DFT results

* Mn2GeCl6 in C2/m, ferromagnetic alignment: r2SCAN+rVV10 largest local spin magnetic moment μ_spin 4.445 Bohr magnetons
* K2LiP in Cmcm: WC hole effective mass (harmonic mean over directions) 2.432 m_e
* GaSc3O in Pmmm: BEEF-vdW (remark: doubtful: it includes the strain energy of another functional's geometry) heat of formation -1.44 eV per atom
* In3P2As in I4/mmm: HSE06 theoretical band gap 0.00 eV
* CrFCl2 in Immm, +2% (001) biaxial strain: HSE06 magnetic moment per atom 0.75 μB per atom
* InNiPtMg in F-43m, under uniaxial strain of -1% in the [111] direction: r²SCAN density of states N(E) averaged over approximately E_F ± 0.2 eV 0.499 states/eV per atom, average Fermi velocity 6.843 10⁵ m/s, strain energy 0.948 meV atom⁻¹, uniaxial stress (tension positive) -1.964 GPa
* double perovskite NbLa2LiO6, -2.4% (001) biaxial strain: HSE06 theoretical smallest valence-to-conduction band gap at the same k-point 5.278 eV, strain energy 8.241 meV atom⁻¹, average in-plane normal stress (+ tensile, − compressive) -4.191 GPa
* Pt3OsY2Si4 in P-4m2, -2.4% (001) biaxial strain: HISS+SOC density of states N(E) averaged over approximately E_F ± 0.2 eV 0.248 states/eV per atom
* SrTiIrAl in F-43m: N12 effective mass of electrons 0.35 m_e
* Hf6ZrTiN2 in P4/mmm, P4/mmm order with 67% unlike pairs: r²SCAN V/N 17.9 Å3/atom
* Pt3ZnPbSb in P1: PBEsol V/N 19.3 Å3/atom
* GaBr2 in Cm: r²SCAN hole effective mass (harmonic mean over directions) 0.692 m_e
* perovskite TaKO3, +1% (110) biaxial strain: r2SCAN-L theoretical band gap 2.26 eV [observed: unstrained TaKO3 (perovskite, Pm-3m): band gap = 3.5 eV]
* Pb2In4RhLa2 in I4/mmm, lattice fixed to that of La2RhIn4Ge2: rMS-RPBEl density of states N(E) averaged over approximately E_F ± 0.2 eV 0.357 states/eV per atom
* Y2CuAgSe4 in Pm: r²SCAN effective mass of electrons 0.76 m_e
* Mn5Te4 in I4/m: PBEsol density of states N(E) averaged over approximately E_F ± 0.2 eV 0.658 states/eV per atom, spin polarisation of the electronic states near the Fermi level 61.44 %, largest local spin magnetic moment μ_spin 2.091 Bohr magnetons